Crystal	Space group	Theory	Mean interatomic distance between aluminum and its 12 nearest neighbouring atoms [Å]
AlFe$_{6}$GaNi$_{8}$	No. 65	DFT (PBEsol)	2.502